DFT results

Nb3Mo4 [R-3m] was studied in r2SCAN, where its resistivity at 300 K equals 5.1 μΩ cm.
Within r2SCAN, orthorhombic Nb-Mo compound NbMo5 [Cmmm, No. 65] is found to have a resistivity at 300 K of 5.7 μΩ cm.
rhombohedral lanthanum nickel zinc silicide (LaNiZnSi) [R3m, No. 160] (in the unit cell of LaNiZnAl) was studied in r2SCAN, where its resistivity at 300 K equals 68.6 μΩ cm.
tetragonal nickel indium tin antimonide (Ni2In2SnSb) [P-4m2, No. 115] was studied in PBEsol, where its resistivity at 300 K equals 14.4 μΩ cm.
Within PBEsol, BaCu2AlS4 [I-42m] (remark: doubtful) is found to have a resistivity at 300 K of 131.8 μΩ cm.
Sc3Al [I4/mmm] was studied in PBEsol, where its resistivity at 300 K equals 51.6 μΩ cm.
Within r2SCAN, orthorhombic Ti2WGe2Si4 [C222, No. 21] is found to have a resistivity at 300 K of 18.5 μΩ cm.
hexagonal ordered Hf0.5Ti0.5B2 [P6/mmm, No. 191] ((1,1) superlattice) was studied in PBEsol (remark: doubtful: two programs disagree under PBEsol), where its resistivity at 300 K equals 5.7 μΩ cm.
Within PBEsol, NiAs-type NbS [P63/mmc] (started as NiAs type) (remark: doubtful) is found to have a resistivity at 300 K of 34.2 μΩ cm.
Within r2SCAN, tetragonal Mg-Zr-Cu compound Mg2ZrCu [I4/mmm, No. 139] is found to have a resistivity at 300 K of 36.6 μΩ cm.
trigonal W-Ru-Cu-Al compound W2RuCuAl8 [P312, No. 149] was studied in r2SCAN (remark: doubtful), where its resistivity at 300 K equals 217.6 μΩ cm.
tetragonal La-Ru-Ir-Ga compound LaRuIrGa2 [I-4m2, No. 119] was studied in PBEsol, where its resistivity at 300 K equals 46.5 μΩ cm.
Within PBEsol, tetragonal calcium yttrium antimonide (CaYSb) [P4/nmm, No. 129] (in the unit cell of CaScSb) (remark: doubtful) is found to have a resistivity at 300 K of 148.8 μΩ cm.
Within PBEsol, monoclinic Zr-Ta-W-Mo compound ZrTaWMo [Pm, No. 6] is found to have a resistivity at 300 K of 18.2 μΩ cm.
MgHf2Zn [P4mm] was studied in r2SCAN (remark: doubtful), where its resistivity at 300 K equals 35.0 μΩ cm.
Y3MoRu4 [P4/mmm] was studied in r2SCAN, where its resistivity at 300 K equals 23.9 μΩ cm.
Within PBEsol, hexagonal Sc-Pt-Sn compound ScPt2Sn [P6_3/mmc, No. 194] is found to have a resistivity at 300 K of 20.4 μΩ cm.
Ca2CuAuN [P4/mmm] was studied in r2SCAN (remark: doubtful), where its resistivity at 300 K equals 16.2 μΩ cm.
trigonal Nb-Ti-Mo compound Nb4Ti3Mo2 [P-3m1, No. 164] was studied in PBEsol (remark: doubtful), where its resistivity at 300 K equals 56.1 μΩ cm.
Within r2SCAN, trigonal lutetium nitride (Lu2N) [P-3m1, No. 164] (in the unit cell of Y2N) is found to have a resistivity at 300 K of 61.4 μΩ cm.
tetragonal Co-Al compound CoAl4 [I4/mmm, No. 139] was studied in r2SCAN, where its resistivity at 300 K equals 8.0 μΩ cm.
tetragonal Sr-Ca-Cd compound SrCa2Cd [P4mm, No. 99] was studied in r2SCAN, where its resistivity at 300 K equals 19.3 μΩ cm.
orthorhombic Sc2ZrAuCu2Al3 [Amm2, No. 38] was studied in PBEsol, where its resistivity at 300 K equals 64.2 μΩ cm.
In experiments on unstrained Mo (Im-3m), the resistivity is 5.2 μΩ cm (293 K). Mo (under biaxial strain of +1.6% in the (111) plane, other dimensions fixed) was studied in PBEsol, where its resistivity at 300 K equals 6.0 μΩ cm.